Calculated properties

crystal & space group & case & functional & result \\
\hline
Zn$_{2}$CuIr & No. 59 & recoil-free γ-ray resonance absorption by iridium-193 & r²SCAN & quadrupole splitting (QS) at the Ir site -0.87 mm/s; EFG V$_{zz}$ (Ir) -5.60 ×10²¹ V/m²; electric field gradient asymmetry η at the iridium nucleus 0.21 \\
IrMnBaP$_{2}$ & No. 119 & recoil-free γ-ray resonance absorption by iridium-193 & r²SCAN & quadrupole splitting (QS) at the Ir site 2.42 mm/s; EFG V$_{zz}$ (Ir) 15.7 ×10²¹ V/m²; electric field gradient asymmetry η at the iridium nucleus 0.01 \\
AuMo$_{4}$Ta$_{5}$ & No. 123 & recoil-free γ-ray resonance absorption by gold-197 & r²SCAN & quadrupole splitting (QS) at the Au site -1.44 mm/s; EFG V$_{zz}$ (Au) -13.6 ×10²¹ V/m²; electric field gradient asymmetry η at the gold nucleus 0.00 \\
In$_{2}$AuPd$_{2}$ & No. 36 & recoil-free γ-ray resonance absorption by gold-197 & r²SCAN & quadrupole splitting (QS) at the Au site 1.48 mm/s; EFG V$_{zz}$ (Au) 13.6 ×10²¹ V/m²; electric field gradient asymmetry η at the gold nucleus 0.40 \\
Ga$_{4}$Pd$_{3}$IrY$_{2}$ & No. 115 & recoil-free γ-ray resonance absorption by iridium-193 & r²SCAN & quadrupole splitting (QS) at the Ir site 0.55 mm/s; EFG V$_{zz}$ (Ir) 3.55 ×10²¹ V/m²; electric field gradient asymmetry η at the iridium nucleus 0.00 \\
NiAuZn3 & P21/m & 197Au Mössbauer spectrum & r²SCAN & quadrupole splitting (QS) at the Au site -0.52 mm/s; EFG V$_{zz}$ (Au) -4.66 ×10²¹ V/m²; electric field gradient asymmetry η at the gold nucleus 0.52 \\
IrTiP & No. 62 & recoil-free γ-ray resonance absorption by iridium-193 & r²SCAN & quadrupole splitting (QS) at the Ir site 0.69 mm/s; EFG V$_{zz}$ (Ir) 3.98 ×10²¹ V/m²; electric field gradient asymmetry η at the iridium nucleus 0.92 \\
Hf2Ni3IrSi4 & P-4m2 & 193Ir Mössbauer spectrum & r²SCAN & quadrupole splitting (QS) at the Ir site -1.46 mm/s; EFG V$_{zz}$ (Ir) -9.47 ×10²¹ V/m²; electric field gradient asymmetry η at the iridium nucleus 0.00 \\
Au$_{2}$IrTi$_{2}$ & No. 65 & recoil-free γ-ray resonance absorption by gold-197 & r²SCAN & quadrupole splitting (QS) at the Au site -0.68 mm/s; EFG V$_{zz}$ (Au) -6.19 ×10²¹ V/m²; electric field gradient asymmetry η at the gold nucleus 0.50 \\
La2AuSn8 & P4/mmm & 197Au Mössbauer spectrum & r²SCAN & quadrupole splitting (QS) at the Au site 0.34 mm/s; EFG V$_{zz}$ (Au) 3.20 ×10²¹ V/m²; electric field gradient asymmetry η at the gold nucleus 0.00 \\
AuCuTl$_{2}$Se$_{4}$ & No. 82 & recoil-free γ-ray resonance absorption by gold-197 & r²SCAN+rVV10 & quadrupole splitting (QS) at the Au site -0.25 mm/s; EFG V$_{zz}$ (Au) -2.38 ×10²¹ V/m²; electric field gradient asymmetry η at the gold nucleus 0.00 \\
AuAgSe$_{4}$ & No. 11 & recoil-free γ-ray resonance absorption by gold-197 & r²SCAN+rVV10 & quadrupole splitting (QS) at the Au site 2.35 mm/s; EFG V$_{zz}$ (Au) 22.1 ×10²¹ V/m²; electric field gradient asymmetry η at the gold nucleus 0.10 \\
IrPdSb6 & C2/m & 193Ir Mössbauer spectrum & r²SCAN+rVV10 & quadrupole splitting (QS) at the Ir site -0.55 mm/s; EFG V$_{zz}$ (Ir) -3.12 ×10²¹ V/m²; electric field gradient asymmetry η at the iridium nucleus 0.96 \\
AuIrRh$_{2}$ & No. 123 & recoil-free γ-ray resonance absorption by gold-197 & r²SCAN & quadrupole splitting (QS) at the Au site 0.61 mm/s; EFG V$_{zz}$ (Au) 5.77 ×10²¹ V/m²; electric field gradient asymmetry η at the gold nucleus 0.00 \\
SrIrAl4 & Cmcm & 193Ir Mössbauer spectrum & r²SCAN & quadrupole splitting (QS) at the Ir site 1.17 mm/s; EFG V$_{zz}$ (Ir) 6.88 ×10²¹ V/m²; electric field gradient asymmetry η at the iridium nucleus 0.82 \\
Al$_{9}$Au$_{2}$Sr$_{3}$ & No. 71 & recoil-free γ-ray resonance absorption by gold-197 & r²SCAN & quadrupole splitting (QS) at the Au site 0.99 mm/s; EFG V$_{zz}$ (Au) 8.41 ×10²¹ V/m²; electric field gradient asymmetry η at the gold nucleus 0.83 \\
InAuY$_{2}$ & No. 38 & recoil-free γ-ray resonance absorption by gold-197 & r²SCAN & quadrupole splitting (QS) at the Au site 2.62 mm/s; EFG V$_{zz}$ (Au) 24.6 ×10²¹ V/m²; electric field gradient asymmetry η at the gold nucleus 0.20 \\
Ba2Pd3AuIn4 & P-4m2 & 197Au Mössbauer spectrum & r²SCAN & quadrupole splitting (QS) at the Au site 2.35 mm/s; EFG V$_{zz}$ (Au) 22.2 ×10²¹ V/m²; electric field gradient asymmetry η at the gold nucleus 0.00 \\
IrY$_{4}$TeSe$_{2}$ & No. 10 & recoil-free γ-ray resonance absorption by iridium-193 & r²SCAN+rVV10 & quadrupole splitting (QS) at the Ir site -0.92 mm/s; EFG V$_{zz}$ (Ir) -5.60 ×10²¹ V/m²; electric field gradient asymmetry η at the iridium nucleus 0.64 \\
Pt$_{2}$IrRh$_{5}$ & No. 139 & recoil-free γ-ray resonance absorption by iridium-193 & r²SCAN & quadrupole splitting (QS) at the Ir site -0.58 mm/s; EFG V$_{zz}$ (Ir) -3.75 ×10²¹ V/m²; electric field gradient asymmetry η at the iridium nucleus 0.00 \\
Ga$_{4}$IrCoY$_{2}$ & No. 38 & recoil-free γ-ray resonance absorption by iridium-193 & r²SCAN & quadrupole splitting (QS) at the Ir site -1.57 mm/s; EFG V$_{zz}$ (Ir) -9.03 ×10²¹ V/m²; electric field gradient asymmetry η at the iridium nucleus 0.90 \\
Au$_{3}$Ir$_{2}$Hf$_{3}$ & No. 189 & recoil-free γ-ray resonance absorption by gold-197 & r²SCAN & quadrupole splitting (QS) at the Au site 3.08 mm/s; EFG V$_{zz}$ (Au) 28.7 ×10²¹ V/m²; electric field gradient asymmetry η at the gold nucleus 0.25 \\
TmIr3B2 & P6/mmm & 193Ir Mössbauer spectrum & r²SCAN & quadrupole splitting (QS) at the Ir site 2.77 mm/s; EFG V$_{zz}$ (Ir) 17.2 ×10²¹ V/m²; electric field gradient asymmetry η at the iridium nucleus 0.51 \\
Ir$_{3}$La$_{8}$Te$_{4}$Se & No. 166 & recoil-free γ-ray resonance absorption by iridium-193 & r²SCAN+rVV10 & quadrupole splitting (QS) at the Ir site -1.39 mm/s; EFG V$_{zz}$ (Ir) -8.74 ×10²¹ V/m²; electric field gradient asymmetry η at the iridium nucleus 0.43 \\